Computed values

r²SCAN on HSE06 geometries predicts that a F–Lu defect pair (F_O–Lu_Hf) in monoclinic HfO2 (charge -1, spin 1/2, on the O site with 3 Hf at a mean 2.08 Å, about C1 symmetry, nucleus: Hf with 7 O at 2.04 to 2.24 Å, 3.53 Å from the atom with the most spin) (remark: hardly checked against measurements for such a metal; the orbital term is left out, and may be large; the isotropic part lacks core polarization) has an isotropic hyperfine coupling constant of ¹⁷⁷Hf of 9.99 MHz and a dipolar ¹⁷⁷Hf hyperfine coupling constant T (A∥ = a_iso + 2T) of -0.34 MHz.